Task: estimate the DFT-PBEsol result for NaLiIn2O4 (I-4, no. 82) (remark: doubtful: the cell and its end members may not have kept one structure).
Answer: energy of mixing from NaInO2 and LiInO2 in the I-42d structure 19.80 meV/atom